Calculated properties

Within r2SCAN, an O atom (bonded to 3 Ga; 3.14 Å from the defect) at an O vacancy holding one H (charge -1; as H on metal; the missing O was bonded to 2 In and 2 Ga; nearest metals In at 1.8 Å, Ga at 2.0 Å, In at 2.1 Å, Ga at 2.5 Å and Ga at 3.7 Å) in amorphous In-Ga-O with In:Ga = 1:2 (remark: not checked against measurements; a learned potential made the glass; metals trap two of the electrons, and in HSE06 such forms are almost never as stable as charge +1; without the cell's charged background, about 0.2 eV higher per unit of positive charge; with the core hole its sign may differ) is found to have an initial-state O 1s core-level shift (CLS) from the mean O binding energy in the defect-free film of 0.26 eV and an initial-state contribution to the O 1s binding energy shift, referenced to the same atom with no defect present of 0.02 eV.
An O atom (bonded to 2 In and 2 Zn; 3.55 Å from the defect) at an O vacancy (charge 0; the missing O was bonded to 3 In; nearest metals In at 1.7 Å, In at 2.1 Å, In at 3.4 Å, In at 3.6 Å and In at 3.8 Å) in amorphous In-Zn-O with In:Zn = 2:1 was studied in r2SCAN (remark: not checked against measurements; a learned potential made the glass; it may ionize in a larger cell; with the core hole its sign may differ), where its initial-state O 1s core-level shift (CLS) from the mean O binding energy in the defect-free film equals 0.12 eV and its initial-state contribution to the O 1s binding energy shift, referenced to the same atom with no defect present equals -0.24 eV.
Within r2SCAN, an O atom (bonded to 2 In and 1 Ga; 3.47 Å from the defect) at interstitial H (charge +1; as a hydroxyl; nearest metals Ga at 2.6 Å, Zn at 2.6 Å, In at 2.7 Å, In at 2.7 Å and In at 2.7 Å) in a-InGaZnO (In:Ga:Zn = 2:3:1) (remark: not checked against measurements; a learned potential made the glass; the structure isn't a minimum in HSE06; includes a lasting rearrangement of the glass; without the cell's charged background, about 0.2 eV higher per unit of positive charge; with the core hole its sign may differ) is found to have an initial-state O 1s core-level shift (CLS) from the mean O binding energy in the defect-free film of -0.37 eV and an initial-state contribution to the O 1s binding energy shift, referenced to the same atom with no defect present of -0.36 eV.
Within r2SCAN, an O atom (bonded to 3 Ga; 2.75 Å from the defect) at an O vacancy (charge +2; the missing O was bonded to 3 Ga; nearest metals Ga at 1.6 Å, Ga at 2.2 Å, Ga at 2.6 Å, Ga at 3.3 Å and Ga at 3.4 Å) in amorphous Ga-Zn-O with Ga:Zn = 5:1 (remark: not checked against measurements; a learned potential made the glass; includes a lasting rearrangement of the glass; without the cell's charged background, about 0.2 eV higher per unit of positive charge; with the core hole its sign may differ) is found to have an initial-state O 1s core-level shift (CLS) from the mean O binding energy in the defect-free film of -0.01 eV and an initial-state contribution to the O 1s binding energy shift, referenced to the same atom with no defect present of 0.36 eV.
An O atom (bonded to 3 Ga; 3.42 Å from the defect) at interstitial H (charge +1; as a hydroxyl; nearest metals Ga at 2.5 Å, Ga at 2.6 Å, In at 2.8 Å, Ga at 2.8 Å and Ga at 2.8 Å) in amorphous In-Ga-O with In:Ga = 1:5 was studied in r2SCAN (remark: not checked against measurements; a learned potential made the glass; includes a lasting rearrangement of the glass; without the cell's charged background, about 0.2 eV higher per unit of positive charge; with the core hole its sign may differ), where its initial-state O 1s core-level shift (CLS) from the mean O binding energy in the defect-free film equals 0.47 eV and its initial-state contribution to the O 1s binding energy shift, referenced to the same atom with no defect present equals 0.11 eV.
Within r2SCAN, an O atom (bonded to 4 In; 2.73 Å from the defect) at an O vacancy holding one H (charge -1; as H on metal; the missing O was bonded to 3 In and 1 Zn; nearest metals In at 1.6 Å, In at 2.0 Å, Zn at 2.1 Å, In at 2.7 Å and In at 3.4 Å) in a-InGaZnO (In:Ga:Zn = 5:1:3) (remark: not checked against measurements; a learned potential made the glass; it may ionize in a larger cell; metals trap two of the electrons, and in HSE06 such forms are almost never as stable as charge +1; without the cell's charged background, about 0.2 eV higher per unit of positive charge; with the core hole its sign may differ) is found to have an initial-state O 1s core-level shift (CLS) from the mean O binding energy in the defect-free film of 0.17 eV and an initial-state contribution to the O 1s binding energy shift, referenced to the same atom with no defect present of -0.07 eV.
Within r2SCAN, an O atom (bonded to 1 In, 1 Ga and 2 Zn; 3.08 Å from the defect) at an O vacancy (charge +2; the missing O was bonded to 1 In, 1 Ga and 1 Zn; nearest metals Zn at 1.9 Å, In at 2.2 Å, Zn at 2.5 Å, Ga at 3.1 Å and Zn at 3.4 Å) in a-InGaZnO<sub>4</sub> cooled at a rate of 270 × 10¹² K/s (remark: not checked against measurements; a learned potential made the glass; includes a lasting rearrangement of the glass; without the cell's charged background, about 0.2 eV higher per unit of positive charge; with the core hole its sign may differ) is found to have an initial-state O 1s core-level shift (CLS) from the mean O binding energy in the defect-free film of 0.41 eV and an initial-state contribution to the O 1s binding energy shift, referenced to the same atom with no defect present of 0.10 eV.
An O atom (bonded to 2 Ga and 1 Zn; 1.71 Å from the defect) at interstitial H (charge +1; as a hydroxyl; nearest metals Zn at 2.3 Å, Ga at 2.6 Å, Ga at 2.6 Å, Zn at 2.6 Å and Zn at 2.7 Å) in amorphous Ga-Zn-O with Ga:Zn = 1:1 was studied in r2SCAN (remark: not checked against measurements; a learned potential made the glass; without the cell's charged background, about 0.2 eV higher per unit of positive charge; with the core hole its sign may differ), where its initial-state O 1s core-level shift (CLS) from the mean O binding energy in the defect-free film equals 0.70 eV and its initial-state contribution to the O 1s binding energy shift, referenced to the same atom with no defect present equals 0.67 eV.
An O atom (bonded to 1 In and 2 Ga; 2.84 Å from the defect) at an O vacancy (charge 0; the missing O was bonded to 2 Ga and 1 Zn; nearest metals Ga at 1.6 Å, Ga at 1.9 Å, Zn at 2.6 Å, Ga at 3.0 Å and Ga at 3.1 Å) in a-InGaZnO (In:Ga:Zn = 1:2:1) was studied in r2SCAN (remark: not checked against measurements; a learned potential made the glass; with the core hole its sign may differ), where its initial-state O 1s core-level shift (CLS) from the mean O binding energy in the defect-free film equals -0.04 eV and its initial-state contribution to the O 1s binding energy shift, referenced to the same atom with no defect present equals -0.02 eV.
Within r2SCAN, an O atom (bonded to 2 In and 1 Ga; 3.02 Å from the defect) at an O vacancy (charge 0; the missing O was bonded to 2 In and 1 Ga; nearest metals In at 1.7 Å, Ga at 1.9 Å, In at 2.4 Å, In at 3.4 Å and In at 3.4 Å) in amorphous In-Ga-O with In:Ga = 2:1 (remark: not checked against measurements; a learned potential made the glass; it may ionize in a larger cell; with the core hole its sign may differ) is found to have an initial-state O 1s core-level shift (CLS) from the mean O binding energy in the defect-free film of -0.50 eV and an initial-state contribution to the O 1s binding energy shift, referenced to the same atom with no defect present of 0.19 eV.
Within r2SCAN, an O atom (bonded to 2 Ga and 1 Zn; 3.66 Å from the defect) at an O vacancy holding one H (charge +1; as H on metal; the missing O was bonded to 3 Ga; nearest metals Ga at 1.6 Å, Ga at 2.7 Å, Ga at 3.2 Å, Ga at 3.4 Å and Zn at 3.4 Å) in amorphous Ga-Zn oxide (Ga:Zn = 2:1) (remark: not checked against measurements; a learned potential made the glass; without the cell's charged background, about 0.2 eV higher per unit of positive charge; with the core hole its sign may differ) is found to have an initial-state O 1s core-level shift (CLS) from the mean O binding energy in the defect-free film of -0.03 eV and an initial-state contribution to the O 1s binding energy shift, referenced to the same atom with no defect present of 0.13 eV.
Within r2SCAN, an O atom (neighbours Ga at 1.87 Å (which has 4 O), Ga at 1.91 Å (4 O), Ga at 1.92 Å (3 O); 3.22 Å from the defect) at an O vacancy (charge 0; the missing O was bonded to 3 Ga; nearest metals Ga at 1.4 Å, Ga at 1.7 Å, Ga at 2.5 Å, Ga at 3.3 Å and Ga at 3.4 Å) in Ga<sub>2</sub>O<sub>3</sub> in the amorphous state (remark: not checked against measurements; a learned potential made the glass; with the core hole its sign may differ) is found to have an initial-state O 1s core-level shift (CLS) from the mean O binding energy in the defect-free film of 0.30 eV and an initial-state contribution to the O 1s binding energy shift, referenced to the same atom with no defect present of -0.38 eV.